{"compound": "gas-phase reaction Ga(triaz) → Ga + triaz", "system": "triaz: 1,3-diisopropyltriazenido", "method": "a collision-limit estimate on CCSD(T)//PBE0-D3(BJ)", "remark": "not checked against measurements; the program warned about an electronic state", "upper bound on log10(k∞/s⁻¹) at 200 °C": -23.5, "upper bound on log10(k∞/s⁻¹) at 300 °C": -16.4, "upper bound on log10(k∞/s⁻¹) at 400 °C": -11.4}